DFT results

When a Ga atom (neighbours O at 1.81, 1.82, 1.85 and 1.87 Å; nearest metal Zn at 2.86 Å) in amorphous InGaZnO4 (defect-free, quenched sample 5) is calculated with LAK ΔSCF on r2SCAN geometries (remark: not checked against measurements; a learned potential made the glass), the XPS chemical shift ΔE_b of the Ga 2p level relative to its mean in the defect-free film is -0.06 eV.

We ran PBEsol ΔSCF on r2SCAN geometries on the Hᵢ–Ga(Ge) complex in diamond-cubic germanium (space group #227) (at the measured lattice, charge 0, atom: Ga with 1 H at 1.72 Å and 3 Ge at 2.40 Å, part of the defect) (remark: such values missed their lab check, which had only other elements; one k-point can split like atoms by about 0.3 eV) and found that its Ga 2p core-level binding energy shift relative to substitutional Ga on the Ge site in charge state -1 is 0.65 eV.

When a Ga atom (neighbours O at 1.80, 1.84 and 1.93 Å; H at 1.58 Å; nearest metal Zn at 2.95 Å; 1.58 Å from the defect) at an O vacancy holding one H (charge +1; as H on metal; the missing O was bonded to 1 In, 1 Ga and 2 Zn; nearest metals Ga at 1.7 Å, Zn at 2.1 Å, In at 2.5 Å, Zn at 2.8 Å and Zn at 3.5 Å) in amorphous InGaZnO_x (In/Ga/Zn molar ratio 4/2/3) is calculated with r2SCAN ΔSCF (remark: not checked against measurements; a learned potential made the glass; without the cell's charged background, about 0.2 eV higher per unit of positive charge), the XPS chemical shift ΔE_b of the Ga 2p level relative to its mean in the defect-free film is 0.39 eV.

When a Ga atom (neighbours O at 1.83, 1.86 and 1.88 Å; H at 1.57 Å; nearest metal Zn at 2.96 Å; 1.57 Å from the defect) at an O vacancy holding two H (charge +2; as one H on metal and a hydroxyl; the missing O was bonded to 2 Ga and 2 Zn; nearest metals Ga at 1.8 Å, Zn at 2.2 Å, Ga at 2.3 Å, Zn at 2.5 Å and Ga at 3.2 Å) in non-crystalline Ga-Zn oxide of metal composition Ga:Zn = 5:1 is calculated with HSE06 ΔSCF on r2SCAN geometries (remark: not checked against measurements; a learned potential made the glass; without the cell's charged background, about 0.2 eV higher per unit of positive charge), the XPS chemical shift ΔE_b of the Ga 2p level relative to its mean in the defect-free film is 0.05 eV.

We ran LAK ΔSCF on r2SCAN geometries on a Ga atom (neighbours O at 1.90, 1.93, 1.99, 2.04, 2.07 and 2.20 Å; nearest metal Ga at 2.80 Å) in amorphous Ga2O3 (defect-free, quenched sample 4) (remark: not checked against measurements; a learned potential made the glass) and found that its XPS chemical shift ΔE_b of the Ga 2p level relative to its mean in the defect-free film is -0.08 eV.

When a Ga atom (neighbours O at 1.79, 1.84, 1.85 and 1.87 Å; nearest metal Zn at 2.63 Å) in amorphous In-Ga-Zn oxide (In:Ga:Zn = 1:1:2) (defect-free, quenched sample 6) is calculated with HSE06 ΔSCF on r2SCAN geometries (remark: not checked against measurements; a learned potential made the glass), the XPS chemical shift ΔE_b of the Ga 2p level relative to its mean in the defect-free film is -0.43 eV.

When a Ga atom (bonded to 1 O at 1.81 Å and 3 N at 1.96 to 1.99 Å; 0.6 Å into the GaN from the interface) in a stack of SiO₂ on (1-100) GaN is calculated with PBEsol ΔSCF on HSE06 geometries (remark: atoms' shifts narrowly missed their lab check; one small model of the interface), the Ga 2p XPS peak shift toward higher binding energy from the average position inside the GaN is 0.18 eV, the initial-state (IS) term of the Ga 2p core-level shift (CLS) with the mean line inside the GaN set to zero is -0.19 eV and the final-state screening component of the Ga 2p XPS shift from the mean line in the bulk-like region of the GaN is 0.37 eV.

When a random atom in amorphous InGaZnO_x (In/Ga/Zn molar ratio 3/2/1) (non-defective) is calculated with LAK ΔSCF on r2SCAN geometries (remark: not checked against measurements; a learned potential made the glass), the average Ga 2p binding energy shift of 4 sites with respect to the Ga average in the defect-free film is 0.19 eV, the minimum ΔE_B(Ga 2p) over 4 sites, referenced to the mean for Ga in the defect-free film is -0.05 eV, the highest Ga 2p core-level shift among 4 sites, relative to the mean Ga 2p binding energy of the defect-free film is 0.79 eV, the 1-standard-deviation spread of the Ga 2p XPS chemical shift over 4 sites is 0.40 eV, the average In 3d binding energy shift of 4 sites with respect to the In average in the defect-free film is 0.13 eV and the minimum ΔE_B(In 3d) over 4 sites, referenced to the mean for In in the defect-free film is -0.11 eV.